Calculated properties

formula	space group	system	method	HSE06 starting-point band gap for G0W0 [eV]
Ni3LiO4	C2/m, monoclinic	start: HSE06	DFT (HSE06)	1.59
Cd2MnTe3	P3m1	start: HSE06	DFT (HSE06)	1.97
CoNa2GeO4	Pmn2_1, orthorhombic	start: HSE06	DFT (HSE06)	3.20